Compound; Symmetry; System; Theory; Remark; Result
TaNbO5; Pmc21; uniaxial strain ∥ [010]: +0.75%; DFT (PBE); -; "longest Ta–X distance (X = first-shell neighbor) 2.077 angstrom; ⟨ε⊥⟩ -0.117 %"
Ta2O5; Pmm2; +2% biaxial strain in the (001) plane; DFT (PBEsol); -; "longest Ta–X distance (X = first-shell neighbor) 2.528 angstrom; (001) out-of-plane strain -1.140 %"
TaW; Cmmm; biaxially strained by -2.4% in the (100) plane; DFT (PBEsol); -; "longest Ta–X distance (X = first-shell neighbor) 2.771 angstrom; (100) out-of-plane strain 2.540 %"
ordered Ta0.75Nb0.25S2; Pmm2; biaxially strained by +1% in the (010) plane; PBE+D3(BJ); -; "longest Ta–X distance (X = first-shell neighbor) 2.483 angstrom; (010) out-of-plane strain -0.396 %"
TaMoPt4Si6; Pm; uniaxial strain ∥ [001]: -1.6%; DFT (PBE); -; "longest Ta–X distance (X = first-shell neighbor) 2.978 angstrom; ⟨ε⊥⟩ 0.462 %"
ordered Ta5Ge1.5Si1.5; Fmm2; uniaxial strain ∥ [001]: +1%; DFT (PBE); -; "longest Ta–X distance (X = first-shell neighbor) 3.471 angstrom; ⟨ε⊥⟩ -0.262 %"
WTaIrPt; Pmm2; at 4 GPa; DFT (r2SCAN); -; "longest Ta–X distance (X = first-shell neighbor) 2.850 angstrom; volumetric strain -1.254 %"
TaVO5; Pmn21; -; DFT (PBE); -; longest Ta–X distance (X = first-shell neighbor) 2.153 angstrom
ScTaH2; Pmmm; -; DFT (PBEsol); -; longest Ta–X distance (X = first-shell neighbor) 1.901 angstrom
TaNb2C3; Immm; biaxially strained by +0.5% in the (001) plane; DFT (PBE); -; "longest Ta–X distance (X = first-shell neighbor) 2.249 angstrom; (001) out-of-plane strain -0.293 %"
Ta3Mo2C5; Immm; +2% biaxial strain in the (100) plane; DFT (PBE); -; "longest Ta–X distance (X = first-shell neighbor) 2.263 angstrom; (100) out-of-plane strain -1.198 %"
LaYTa2O8; P2; biaxially strained by -1% in the (010) plane; DFT (PBEsol); -; "longest Ta–X distance (X = first-shell neighbor) 2.197 angstrom; (010) out-of-plane strain 1.041 %"
TaNb5As2P4; Imm2; uniaxial strain ∥ [001]: +1%; DFT (PBEsol); -; "longest Ta–X distance (X = first-shell neighbor) 2.543 angstrom; ⟨ε⊥⟩ -0.261 %"
ordered Ta0.75Nb0.25C; Pmmm; -; DFT (PBE); -; longest Ta–X distance (X = first-shell neighbor) 2.249 angstrom
Ta3NbN4O4; Cm; biaxially strained by +2% in the (001) plane; DFT (r2SCAN); -; "longest Ta–X distance (X = first-shell neighbor) 2.437 angstrom; (001) out-of-plane strain -1.085 %"
TaSiCSn; Pmm2; uniaxial strain ∥ [001]: -1.5%; DFT (PBE); -; longest Ta–X distance (X = first-shell neighbor) 3.129 angstrom
TiTaSi4; P21/m; -1% biaxial strain in the (001) plane; DFT-LDA; -; "longest Ta–X distance (X = first-shell neighbor) 2.812 angstrom; (001) out-of-plane strain 0.771 %"
TaMo5N6; C2/m; at a pressure of 4 GPa; DFT (PBEsol); -; "longest Ta–X distance (X = first-shell neighbor) 2.169 angstrom; volumetric strain -1.045 %"
Li2TaNbO6; C2; biaxially strained by +1% in the (100) plane; DFT (PBEsol); -; "longest Ta–X distance (X = first-shell neighbor) 2.040 angstrom; (100) out-of-plane strain -0.042 %"
ScSr2TaO6; Pmm2; uniaxial strain ∥ [100]: +1%; DFT (PBE); doubtful; longest Ta–X distance (X = first-shell neighbor) 2.080 angstrom
V2HfTa2C5; Immm; biaxially strained by -0.8% in the (010) plane; DFT (r2SCAN); -; "longest Ta–X distance (X = first-shell neighbor) 2.248 angstrom; (010) out-of-plane strain 0.317 %"
TaTiRu2Rh2Co2; Pmmm; biaxially strained by +2.4% in the (001) plane; DFT (PBEsol); -; "longest Ta–X distance (X = first-shell neighbor) 2.705 angstrom; (001) out-of-plane strain -2.323 %"
Ta2NbSi6; C222; biaxially strained by +1.5% in the (001) plane; DFT (r2SCAN); -; "longest Ta–X distance (X = first-shell neighbor) 2.880 angstrom; (001) out-of-plane strain -0.481 %"
TaWCN; Pmm2; -; DFT (PBEsol); -; longest Ta–X distance (X = first-shell neighbor) 2.219 angstrom
TaWTiN3; Cm; +0.5% uniaxial strain along [010]; DFT (PBE); -; "longest Ta–X distance (X = first-shell neighbor) 2.219 angstrom; ⟨ε⊥⟩ -0.107 %"
TaV2CN2; Amm2; biaxially strained by -0.8% in the (001) plane; DFT (r2SCAN); -; "longest Ta–X distance (X = first-shell neighbor) 2.189 angstrom; (001) out-of-plane strain 0.454 %"
ordered Ta0.2Nb0.8N; Amm2; biaxially strained by +2.4% in the (010) plane; DFT (PBEsol); -; "longest Ta–X distance (X = first-shell neighbor) 2.246 angstrom; (010) out-of-plane strain -1.278 %"
YTaO4; P21; +0.5% biaxial strain in the (010) plane; DFT (PBE); -; "longest Ta–X distance (X = first-shell neighbor) 2.191 angstrom; (010) out-of-plane strain -0.356 %"
TaNb3AsP3; Pmm2; uniaxial strain ∥ [100]: +1.5%; DFT (PBEsol); -; "longest Ta–X distance (X = first-shell neighbor) 2.547 angstrom; ⟨ε⊥⟩ -0.463 %"
TaRuRhCo; Pmmm; uniaxial strain ∥ [010]: -3%; DFT (PBEsol); -; "longest Ta–X distance (X = first-shell neighbor) 2.699 angstrom; ⟨ε⊥⟩ 1.103 %"
TaCuAl; Amm2; at a pressure of 6 GPa; DFT (r2SCAN); -; "longest Ta–X distance (X = first-shell neighbor) 3.058 angstrom; volumetric strain -3.025 %"
Ta2IrCo5; Amm2; -; DFT (PBEsol); -; longest Ta–X distance (X = first-shell neighbor) 2.667 angstrom